HSE06 run on Zr4FeNi (I422), Co substituting for Fe, 1 in 4 finished: mean density of states in a window of roughly ±0.4 eV centred on E_F = 0.710 states/eV per atom
vdW-DF2 run on orthorhombic In4CuAg (Cccm) finished: mean density of states in a window of roughly ±0.4 eV centred on E_F = 0.369 states/eV per atom
r2SCAN+rVV10 run on MgZn2-type Mn2Hf finished: mean density of states in a window of roughly ±0.4 eV centred on E_F = 0.774 states/eV per atom, electron spin polarization in an energy window around E_F = 26.88 %, largest on-site spin moment = 2.397 Bohr magnetons
PBEsol run on tetragonal InPd4La2Ge3 (P-4m2), neutral O in an interstitial position, supercell of 30 atoms finished: mean density of states in a window of roughly ±0.4 eV centred on E_F = 0.515 states/eV per atom